DFT results

- hexagonal zirconium germanide Zr5Ge3 [No. 193]: r²SCAN resistivity rise at 300 K 0.37 % per K, resistivity at 77 K 6.4 μΩ cm, current weighted mean free path at 300 K 6.3 nm, Drude lifetime at 300 K 14 fs, electronic thermal conductivity by Wiedemann Franz at 300 K 17 W/(m K), plasma energy 2.8 eV
- MgAgZn4 [F-43m]: r²SCAN resistivity rise at 300 K 0.35 % per K, resistivity at 77 K 2.0 μΩ cm, resistivity of 8nm wire along best of three axes at 300 K 26 μΩ cm, current weighted mean free path at 300 K 13 nm, Drude lifetime at 300 K 11 fs, electronic thermal conductivity by Wiedemann Franz at 300 K 66 W/(m K)
- vulcanite CuTe: PBEsol with spin–orbit coupling resistivity rise at 300 K 0.34 % per K, resistivity at 77 K 7.3 μΩ cm, resistivity of 8nm wire along best of three axes at 300 K 27 μΩ cm, current weighted mean free path at 300 K 5.7 nm, Drude lifetime at 300 K 5.7 fs, electronic thermal conductivity by Wiedemann Franz at 300 K 23 W/(m K)
- cubic ordered Hf0.25Zr0.75C [No. 221]: r²SCAN resistivity rise at 300 K 0.51 % per K, resistivity at 77 K 1.0 μΩ cm, resistivity of 8nm wire along best of three axes at 300 K 47 μΩ cm, current weighted mean free path at 300 K 21 nm, Drude lifetime at 300 K 27 fs, electronic thermal conductivity by Wiedemann Franz at 300 K 40 W/(m K)
- cubic bismuth platinum selenide BiPtSe [No. 198]: PBEsol with spin–orbit coupling resistivity rise at 300 K 0.35 % per K, resistivity at 77 K 10 μΩ cm, resistivity of 8nm wire along best of three axes at 300 K 86 μΩ cm, current weighted mean free path at 300 K 5.2 nm, Drude lifetime at 300 K 8.6 fs, electronic thermal conductivity by Wiedemann Franz at 300 K 14 W/(m K)
- orthorhombic YRhGa intermetallic [No. 62]: r²SCAN resistivity rise at 300 K 0.35 % per K, resistivity at 77 K 9.2 μΩ cm, resistivity of 8nm wire along best of three axes at 300 K 36 μΩ cm, current weighted mean free path at 300 K 3.7 nm, Drude lifetime at 300 K 7.5 fs, electronic thermal conductivity by Wiedemann Franz at 300 K 15 W/(m K)
- orthorhombic La3Mg3In8 intermetallic [No. 71]: r²SCAN resistivity rise at 300 K 0.35 % per K, resistivity at 77 K 9.6 μΩ cm, resistivity of 8nm wire along best of three axes at 300 K 58 μΩ cm, current weighted mean free path at 300 K 7.0 nm, Drude lifetime at 300 K 12 fs, electronic thermal conductivity by Wiedemann Franz at 300 K 16 W/(m K)
- DyAuIn [P-62m]: r²SCAN resistivity rise at 300 K 0.34 % per K, resistivity at 77 K 8.8 μΩ cm, resistivity of 8nm wire along best of three axes at 300 K 22 μΩ cm, current weighted mean free path at 300 K 7.2 nm, Drude lifetime at 300 K 11 fs, electronic thermal conductivity by Wiedemann Franz at 300 K 18 W/(m K)
- hexagonal titanium osmium phosphide TiOsP [No. 189]: PBEsol with spin–orbit coupling resistivity rise at 300 K 0.36 % per K, resistivity at 77 K 33 μΩ cm, resistivity of 8nm wire along best of three axes at 300 K 90 μΩ cm, current weighted mean free path at 300 K 0.96 nm, Drude lifetime at 300 K 3.6 fs, electronic thermal conductivity by Wiedemann Franz at 300 K 3.9 W/(m K)
- orthorhombic LaZn4 intermetallic [No. 63]: r²SCAN resistivity rise at 300 K 0.35 % per K, resistivity at 77 K 9.3 μΩ cm, resistivity of 8nm wire along best of three axes at 300 K 51 μΩ cm, current weighted mean free path at 300 K 4.6 nm, Drude lifetime at 300 K 7.2 fs, electronic thermal conductivity by Wiedemann Franz at 300 K 16 W/(m K)
- tetragonal iron aluminum silicide Fe3AlSi2 [No. 123]: r²SCAN resistivity rise at 300 K 0.42 % per K, resistivity at 77 K 0.52 μΩ cm, resistivity of 8nm wire along best of three axes at 300 K 18 μΩ cm, current weighted mean free path at 300 K 16 nm, Drude lifetime at 300 K 24 fs, electronic thermal conductivity by Wiedemann Franz at 300 K 87 W/(m K)
- tetragonal YAuAl3 intermetallic [No. 107]: r²SCAN resistivity rise at 300 K 0.37 % per K, resistivity at 77 K 2.9 μΩ cm, resistivity of 8nm wire along best of three axes at 300 K 44 μΩ cm, current weighted mean free path at 300 K 14 nm, Drude lifetime at 300 K 15 fs, electronic thermal conductivity by Wiedemann Franz at 300 K 42 W/(m K)